Compound	Space group	System	Theory	Remark	Result
Nb	Im-3m, No. 229	substrate-free layer, 0.7 nm thick, parallel to the (110) plane, 3 atomic layers, with 6.4 F atoms/nm² adsorbed in an ordered layer on the top face	DFT (r2SCAN)	-	relaxed interlayer spacing d_1,2 (layers numbered from the top) 2.301 angstrom; relaxed interlayer spacing d_2,3 (layers numbered from the top) 2.274 angstrom
Al(dmap) adsorbed on Al-terminated Ni2Al3(10-11)	-	dmap: 1-dimethylamino-2-propoxide	rev-vdW-DF2	-	net adsorbate charge (Bader partitioning of the electron density) -0.53 e; ΔΦ (after minus before adsorption) at one adsorbate per 1.21 nm² -1.46 eV; highest harmonic wavenumber of the adsorbate 3033 cm-1
amorphous phase of In-Ga-Zn-O with 1:1:4 cation stoichiometry	-	O atom (neighbours Ga at 1.86 Å (which has 4 O), Zn at 2.07 Å (5 O), Zn at 2.09 Å (4 O), In at 2.25 Å (5 O)), defect-free, quenched sample 5, 1 eV broadening, energy scale calibrated to ZnO's measured peak	r²SCAN with half a core hole	such values missed their lab check; a learned potential made the glass	photon energy at which the O K-edge absorption cross section first reaches 0.25 Mb 531.91 eV; O K-edge XAS centroid (528–548 eV) 538.92 eV; energy of the 1st of 4 peaks in the oxygen K-edge X-ray absorption spectrum 535.2 eV; E_peak (O K-edge XAS, 2nd of 4 peaks) 537.3 eV; energy position of peak 3 of 4 in the O K-edge absorption spectrum 542.0 eV; O K-edge XANES peak energy (peak 4 of 4) 546.8 eV
monoclinic HfO2	P21/c, No. 14	(Lu_Hf–F_O) defect complex, charge -1, spin 1/2, on the O site with 3 Hf at a mean 2.08 Å, about C1 symmetry, nucleus: Hf with 7 O at 2.04 to 2.26 Å, 5.65 Å from the atom with the most spin	r²SCAN on HSE06 geometries	hardly checked against measurements for such a metal; the orbital term is left out, and may be large; the isotropic part lacks core polarization	¹⁷⁷Hf isotropic hyperfine parameter a_iso 16.0 MHz; dipolar ¹⁷⁷Hf hyperfine coupling constant T (A∥ = a_iso + 2T) -0.43 MHz